Simulation summary

Calculations on a tetragonal BaCrS₂(100) slab in P4/nmm (6.8 Å thick) with r²SCAN yield a net moment of 1.00 μB per atom.

Calculations on a cubic TmPt₃(111) slab in Pm3̄m (4.7 Å thick) with PBEsol yield a net moment of 0.46 μB per atom.

With HISS, we obtain for a sheet of Li2ReBr6 in P-31m (2 layers) (remark: not the ground state) a net moment of 0.33 μB per atom.

With LDA, we obtain for rhombohedral Sc₂MnMoO₆ in R3 (remark: doubtful) a net moment of 0.30 μB per atom.

Calculations on a cubic CrSbSe(001) slab in P2₁3 (6.3 Å thick) with HSE06 yield a net moment of 1.00 μB per atom.

Calculations on rhombohedral Li₂MgCoF₆ in R3 with r²SCAN yield a net moment of 0.30 μB per atom.

With TM, we obtain for V2FeS4 in C2/m a net moment of 0.39 μB per atom.

Calculations on an orthorhombic K₂VCl₃F(010) slab in Immm (12.2 Å thick) with HSE06 (remark: not the ground state) yield a net moment of 0.43 μB per atom.

Calculations on orthorhombic SrEu₃Mg₄Bi₈ in Amm2 with PBEsol yield a net moment of 1.28 μB per atom.

With r²SCAN, we obtain for orthorhombic CrIrCo₂ in Cmcm (remark: doubtful) a net moment of 0.24 μB per atom.

With PBEsol, we obtain for the (100) surface of Zr2TiGa2 in P4/mbm (3.5 Å film) a net moment of 0.20 μB per atom.

With EV93, we obtain for trigonal LiRaFeF₆ in P312 a net moment of 0.56 μB per atom.